At the MPB, on r2SCAN with the gap of HSE06 level, spinel ZnIn2O4 shows a minimum pitch between two waveguides at 532 nm of 954 nm.